Calculated properties

Task: estimate the r²SCAN+rVV10 with HSE06 band edges result for fluorine at the sulfur position (F_S) in Nb2PS10 (P21212) (site 4c at 0.19 0.72 0.07, in the growth that favours it most) (remark: further charges may be stable).
Answer: formation energy with Fermi level in mid gap 1.39 eV

Task: estimate the r²SCAN+rVV10 with HSE06 band edges result for F on S's site in Ag2In2Te3S (C2) (in the growth that favours it most).
Answer: formation energy with Fermi level at valence band top (charge +1) 0.72 eV and formation energy with Fermi level at valence band top (charge -1) 2.34 eV

Q: What does r²SCAN+rVV10 with HSE06 band edges give for rhenium at the tungsten position (Re_W) in W3Se4S2 (P-6m2) (site 2h at 1/3 2/3 0.32, in the growth that favours it most) (remark: The perfect crystal gains by a distortion that a defect or a carrier set off in another calculation, so it is probably unstable at 0 K, and these numbers are for the undistorted form)?
A: The formation energy with Fermi level in mid gap is 0.34 eV.

Q: What does HSE give for Sn on Sb's site in BiSnSbO6 (P312)?
A: The transition level above valence band (0/-1) is 0.02 eV and the transition level below conduction band (0/-1) is 3.43 eV.

Task: estimate the r²SCAN with HSE06 band edges result for fluorine at the selenium position (F_Se) in ordered Cd0.2Zn0.8Se (I-4m2) (site 2c at 0 0.5 0.25, in the growth that favours it most).
Answer: formation energy with Fermi level at valence band top (charge +1) -0.06 eV and formation energy with Fermi level at valence band top (charge -1) 3.80 eV

Task: estimate the r²SCAN result for SrRuTaO6(0001) surface (P312) (terminated by half a plane of Sr over 3 O).
Answer: moment within spheres of topmost atoms (Ru) 1.55 μB

Q: What does HSE give for F vacancy in BaY2Si2O7F2 (P-1) (site 2i at 0.35 0.48 0.07) (remark: further charges may be stable)?
A: The transition level above valence band (+1/0) is 5.52 eV, the transition level below conduction band (+1/0) is 1.41 eV, the transition level above valence band (0/-1) is 6.13 eV and the transition level below conduction band (0/-1) is 0.80 eV.

Q: What does HSE give for ordered AgIn0.5Ga0.5TeSe(20-1) surface (C2) (terminated by AgGaSe2 over AgInTe2, from the bulk band edges)?
A: The ionization potential is 5.84 eV.

Task: estimate the r²SCAN with HSE06 band edges result for an oxygen vacancy (V_O) in ordered inverse spinel Mg2TiO4 (site 8d at 0.03 0.26 0.75) (remark: further charges may be stable).
Answer: zero phonon line (hole capture at charge +1) 3.70 eV, relaxation energy (hole capture at charge +1) 1.55 eV, mean phonon energy (hole capture at charge +1) 55 meV, lower bound on the Huang Rhys factor (hole capture at charge +1) 28.3, classical barrier to nonradiative capture (hole capture at charge +1) 0.75 eV and emission peak if radiative (hole capture at charge +1) 2.16 eV

Q: What does r²SCAN+rVV10 with HSE06 band edges give for an antimony antisite on the aluminum site (Sb_Al) in ordered AlSb0.5As0.5 (P-4m2)?
A: The emission width at 300 K (hole capture at charge 0) is 0.23 eV.

Task: estimate the r²SCAN with HSE06 band edges result for carbon at the oxygen position (C_O) in delafossite CuGaO2.
Answer: transition level above valence band (-1/-2) 1.82 eV and transition level below conduction band (-1/-2) 0.63 eV

Q: What does r²SCAN give for Ba2RuH6(331) surface (Fm-3m) (terminated by 2 H over BaH)?
A: The calculated gap at face is 1.76 eV.

Task: estimate the r²SCAN+U result for the (010) surface of FeMoO4 (P2/c) (ending in 2 O over Mo, from the bulk band edges).
Answer: ionization potential 6.83 eV

Task: estimate the r²SCAN with HSE06 band edges result for a lithium antisite on the strontium site (Li_Sr) in LiSr2(CN2)Br3 (Fd-3m) (remark: further charges may be stable).
Answer: transition level above valence band (0/-1) 1.12 eV and transition level below conduction band (0/-1) 4.11 eV

Task: estimate the r²SCAN result for ordered PbZr0.25Ti0.75O3(310) surface (I4mm) (terminated by half a plane of O over Pb and, on the other side, terminated by half a plane of O over Pb2Ti2O2).
Answer: mean surface energy 0.89 J/m² and mean tensile surface stress averaged over directions 0.8 N/m

Task: estimate the r²SCAN with HSE06 band edges result for an oxygen self-interstitial (O_i) in Ag2SeO3 (P21/c) (remark: further charges may be stable).
Answer: transition level above valence band (0/-2) 2.47 eV and transition level below conduction band (0/-2) 0.88 eV

Q: What does r²SCAN give for a neutral samarium vacancy (V_Sm) in Sm3Si2O6Cl5 (C2/m) (site 8j at 0.17 0.25 0.67, Sm-rich)?
A: The formation energy is 13.74 eV.

Task: estimate the r²SCAN result for Zn4Ta2O9(10-10) surface (P-3c1) (terminated by Zn2O2 over O).
Answer: tensile surface stress averaged over directions -0.4 N/m

Q: What does r²SCAN give for the vacancy-hydrogen pair (V_Sn–H_i) in cassiterite (SnO2) (remark: v_Sn–H_i can rearrange into a lower defect; v_Sn(-4) may not be converged; v_Sn can rearrange into a lower defect)?
A: The binding energy (positive if they attract) (v_Sn(-4) + H_i(+1) → v_Sn–H_i(-3)) is 3.38 eV.

Task: estimate the r²SCAN result for the tin-vacancy pair (Sn_Zn–V_Zn) in wurtzite ZnO (P63mc).
Answer: transition level above valence band (+1/0) -0.02 eV

Task: estimate the HSE result for PdSeO3(001) surface (P21/m) (terminated by Se over 2 O, from the bulk band edges).
Answer: electron affinity 3.54 eV

Q: What does HSE give for iron at the indium position (Fe_In) in InAlTe3 (Cc)?
A: The transition level above valence band (0/-1) is 0.24 eV and the transition level below conduction band (0/-1) is 1.36 eV.

Q: What does r²SCAN+rVV10 with HSE06 band edges give for Si on Ga's site in chalcopyrite CuGaTe2 (I-42d) (remark: further charges may be stable)?
A: The zero phonon line (hole capture at charge -1) is 1.00 eV, the relaxation energy (hole capture at charge -1) is 0.54 eV, the emission peak if radiative (hole capture at charge -1) is 0.46 eV and the emission width at 300 K (hole capture at charge -1) is 0.40 eV.

Q: What does r²SCAN give for a random solid solution of SrGdYO4 (Pnma)?
A: The mean sizes of spin moments in atomic spheres (Gd) is 6.84 μB.

Task: estimate the r²SCAN result for Sr2Rh3Ir(01-12) surface (R-3m) (terminated by half a plane of Rh over Sr).
Answer: surface energy 1.37 J/m²

Q: What does HSE give for BaCu2SnSe4(100) surface (Ama2) (terminated by half a plane of Ba over Se, from the bulk band edges)?
A: The electron affinity is 2.68 eV.

Task: estimate the HSE result for the (10-2) surface of Ba4Bi2O9 (P-1) (ending in O over 2 O, from the bulk band edges).
Answer: electron affinity 3.02 eV

Q: What does HSE give for promethium at the strontium position (Pm_Sr) in SrZnAsF (P4/nmm) (remark: further charges may be stable; 4f levels left out)?
A: The transition level above valence band (+1/0) is 1.49 eV and the transition level below conduction band (+1/0) is 0.01 eV.

Q: What does r²SCAN+rVV10 with HSE06 band edges give for a chlorine vacancy (V_Cl) in ordered MgBr0.5Cl1.5 (R-3m) (remark: further charges may be stable)?
A: The emission width at 300 K (hole capture at charge 0) is 0.70 eV.

Q: What does r²SCAN with HSE06 band edges give for an indium self-interstitial (In_i) in Bi3In5S12 (C2/m) (remark: further charges may be stable)?
A: The emission width at 300 K (hole capture at charge +1) is 0.38 eV.

Q: What does r²SCAN with HSE06 band edges give for magnesium at the aluminum position (Mg_Al) in ordered Ga0.75Al0.25P (P-43m) (in the growth that favours it most)?
A: The formation energy with Fermi level in mid gap is 0.56 eV.

Q: What does r²SCAN with HSE06 band edges give for the hydrogen interstitial (H_i) in ordered K1.5Na0.5ThO3 (C2/c) (in the growth that favours it most)?
A: The formation energy with Fermi level at valence band top (charge +1) is -1.72 eV and the formation energy with Fermi level at valence band top (charge -1) is 5.45 eV.